Within r²SCAN+rVV10, TiAsTe (Immm) is found to have a shear modulus of 73 GPa and a Young modulus of 173 GPa.

As measured, Ca2SiO4 (phase not stated) has a Young's modulus of 140 GPa. γ-Ca2SiO4 (Pnma) was studied in r²SCAN+rVV10, where its shear modulus equals 53 GPa and its Young modulus equals 136 GPa.

Nb3P (I-4) was studied in r²SCAN, where its shear modulus equals 78 GPa and its Young modulus equals 207 GPa.

Within r²SCAN, Cs2F7KMg2 (I4/mmm) is found to have a shear modulus of 25 GPa and a Young modulus of 63 GPa.

AsInPt5 (P4/mmm) was studied in r²SCAN+rVV10, where its shear modulus equals 68 GPa and its Young modulus equals 186 GPa.

B4MnY (Pbam) was studied in r²SCAN, where its shear modulus equals 193 GPa and its Young modulus equals 432 GPa.

Within r²SCAN, FeNb4P (I422) is found to have a shear modulus of 109 GPa and a Young modulus of 276 GPa.

AlF3 (Pm-3m) was studied in r²SCAN, where its shear modulus equals 84 GPa and its Young modulus equals 210 GPa.

Within r²SCAN, BaBeFO4P (Cc) is found to have a shear modulus of 42 GPa and a Young modulus of 106 GPa.

Within r²SCAN+rVV10, PbPt3Se2Sn (R-3m) (treated as non-magnetic) is found to have a shear modulus of 12.9 GPa and a Young modulus of 36.6 GPa.

Within r²SCAN, LaRuSi2 (P2_1/m) is found to have a shear modulus of 62 GPa and a Young modulus of 159 GPa.

Within r²SCAN, YFeSi3 (I4mm) is found to have a shear modulus of 72.4 GPa and a Young modulus of 183 GPa.

inverse perovskite Eu3OPb was studied in r²SCAN, where its shear modulus equals 38.6 GPa and its Young modulus equals 93 GPa.

MoO2Sc (C2/c) was studied in r²SCAN+U+rVV10, where its shear modulus equals 64 GPa and its Young modulus equals 168 GPa.

Within r²SCAN, V3GeC2 (P63/mmc) is found to have a shear modulus of 121 GPa and a Young modulus of 303 GPa.

Within r²SCAN+U+rVV10, VReOF5·4H2O (P2_1) is found to have a shear modulus of 28 GPa and a Young modulus of 66 GPa.

Within r²SCAN, ScNiSi3 (Cmmm) is found to have a shear modulus of 88 GPa and a Young modulus of 216 GPa.

BaO9V4 (P4/n) was studied in r²SCAN+U, where its shear modulus equals 33 GPa and its Young modulus equals 81 GPa.

Ga3Se (R-3m) was studied in r²SCAN+rVV10, where its shear modulus equals 32 GPa and its Young modulus equals 81 GPa.

Within r²SCAN, Ti4AgC3 (P63/mmc) is found to have a shear modulus of 88 GPa and a Young modulus of 224 GPa.

Within r²SCAN, Sc4In2O9 (P-3) is found to have a shear modulus of 75 GPa and a Young modulus of 197 GPa.

Al3B2Fe5 (P4/mbm) was studied in r²SCAN, where its shear modulus equals 56 GPa and its Young modulus equals 150 GPa.

AlCdSbSe (R3m) was studied in r²SCAN, where its shear modulus equals 24 GPa and its Young modulus equals 62 GPa.

FeGeMn (P-3m1) was studied in r²SCAN, where its shear modulus equals 56 GPa and its Young modulus equals 141 GPa.

ErNbSi (P4/nmm) was studied in r²SCAN, where its shear modulus equals 53 GPa and its Young modulus equals 138 GPa.

Sc5O6 (C2/m) was studied in r²SCAN, where its shear modulus equals 105.8 GPa and its Young modulus equals 262 GPa.

Within r²SCAN, CaO3Se (P2_1/c) is found to have a shear modulus of 36 GPa and a Young modulus of 91 GPa.

Within r²SCAN+D4, C6H4P4N2F8 (P-1) is found to have a shear modulus of 4 GPa and a Young modulus of 10 GPa.

Within r²SCAN+U, BMn2O4 (P2_1/c) is found to have a shear modulus of 55 GPa and a Young modulus of 145 GPa.

τ-B6Ni21Sb2 was studied in r²SCAN, where its shear modulus equals 79 GPa and its Young modulus equals 213 GPa.

Within r²SCAN, B6Co21Sc2 (Fm-3m) is found to have a shear modulus of 84 GPa and a Young modulus of 221 GPa.

orthorhombic AsH2KO4 was studied in r²SCAN, where its shear modulus equals 15 GPa and its Young modulus equals 38 GPa.